## wurtzite AlN, C incorporated on the N sublattice, charge state +2, total spin 1/2, point group approx. Cs
PBEsol on HSE06 geometries results
remark: this charge is never the stable one; the ground state is unsure
total aluminum spin population: 0.16 electrons
total carbon spin population: 0.54 electrons
total nitrogen spin population: 0.30 electrons

## diamond cubic Si, Al on a lattice site neighboring Pt on a lattice site, spin-1/2 center with charge 0 and roughly C1 symmetry
PBEsol on HSE06 geometries results
total aluminum spin population: 0.02 electrons
total platinum spin population: 0.15 electrons
total silicon spin population: 0.82 electrons

## 4H-SiC [P63mc], Al on Si's site next to interstitial O, 4H polytype, charge 0, spin 1/2, on the quasi-cubic site of Si, about Cs symmetry
HSE06 results
total aluminum spin population: 0.01 electrons
total carbon spin population: 0.84 electrons
total oxygen spin population: 0.08 electrons
total silicon spin population: 0.06 electrons

## diamond (C), Al on a lattice site, charge state +1, S = 1, approximately C_3v symmetry
DD-PBE0 on HSE06 geometries results
remark: probably depends on the cell's size
total aluminum spin population: 0.11 electrons
total carbon spin population: 1.89 electrons

## alpha-Al<sub>2</sub>O<sub>3</sub>, Zr incorporated on the Al sublattice, charge state -1, total spin 1, approximate point group C3
PBEsol on HSE06 geometries results
total aluminum spin population: 0.16 electrons
total oxygen spin population: 0.63 electrons
total zirconium spin population: 1.22 electrons

## rutile (TiO<sub>2</sub>), Al incorporated on the Ti sublattice neighboring an O monovacancy, spin-1/2 center with charge +2 and roughly C1 symmetry
HSE06 results
total aluminum spin population: -0.01 electrons
total oxygen spin population: 1.04 electrons
total titanium spin population: -0.04 electrons

## Si2N2O [Cmc21], Al on Si's site next to interstitial H, charge +1, spin 1/2, about C1 symmetry
PBEsol on HSE06 geometries results
total aluminum spin population: 0.00 electrons
total hydrogen spin population: 0.00 electrons
total nitrogen spin population: 0.87 electrons
total oxygen spin population: 0.14 electrons
total silicon spin population: -0.01 electrons

## alpha-quartz SiO<sub>2</sub>, Al incorporated on the Si sublattice neighboring a F interstitial defect, spin-1/2 center with charge -1 and roughly C1 symmetry
PBEsol on HSE06 geometries results
total aluminum spin population: 0.00 electrons
total fluorine spin population: 0.28 electrons
total oxygen spin population: 0.73 electrons
total silicon spin population: -0.01 electrons

## B4 ZnO, Al incorporated on the Zn sublattice neighboring a Zn monovacancy, charge state +1, S = 1, approximately Cs symmetry
HSE06 results
total aluminum spin population: 0.00 electrons
total oxygen spin population: 1.96 electrons
total zinc spin population: 0.04 electrons

## monoclinic Ga<sub>2</sub>O<sub>3</sub>, Al incorporated on the Ga sublattice neighboring interstitial O, S = 1/2 center of charge -1 and roughly C1 symmetry, on the Ga site coordinated by 6 O at 2.00 Å on average
PBEsol on HSE06 geometries results
remark: this charge is never the stable one
total aluminum spin population: 0.00 electrons
total gallium spin population: -0.02 electrons
total oxygen spin population: 1.02 electrons

## monoclinic HfO<sub>2</sub> [P2<sub>1</sub>/c], Al incorporated on the Hf sublattice neighboring N incorporated on the O sublattice, S = 1/2 center of charge +3 and roughly C1 symmetry, on the O site coordinated by 3 Hf at 2.08 Å on average
PBEsol on HSE06 geometries results
total aluminum spin population: 0.01 electrons
total hafnium spin population: 0.05 electrons
total nitrogen spin population: 0.51 electrons
total oxygen spin population: 0.43 electrons

## β-Si<sub>3</sub>N<sub>4</sub>, Al incorporated on the Si sublattice, charge state 0, total spin 1/2, point group approx. Cs
PBEsol on HSE06 geometries results
total aluminum spin population: 0.00 electrons
total nitrogen spin population: 0.99 electrons
total silicon spin population: 0.01 electrons

## rutile SnO<sub>2</sub>, Al incorporated on the Sn sublattice, charge state +1, total spin 1, approximate point group C1
DD-PBE0 on HSE06 geometries results
total aluminum spin population: -0.01 electrons
total oxygen spin population: 2.04 electrons
total tin spin population: -0.03 electrons

## InGaZnO<sub>4</sub> [P2/m], Al incorporated on the Zn sublattice neighboring N incorporated on the O sublattice, S = 1/2 center in charge state +1 on the O site (2 Ga + 2 Zn, d<sub>avg</sub> = 2.03 Å), symmetry close to Cs, host with ordered rows of Ga and Zn
PBEsol on HSE06 geometries results
total aluminum spin population: 0.00 electrons
total gallium spin population: -0.01 electrons
total indium spin population: 0.00 electrons
total nitrogen spin population: 0.73 electrons
total oxygen spin population: 0.25 electrons
total zinc spin population: 0.03 electrons

## wurtzite GaN, Al incorporated on the Ga sublattice neighboring a Ga monovacancy, charge state -1, total spin 1, approximate point group C1
r²SCAN on HSE06 geometries results
total aluminum spin population: 0.00 electrons
total gallium spin population: -0.04 electrons
total nitrogen spin population: 2.04 electrons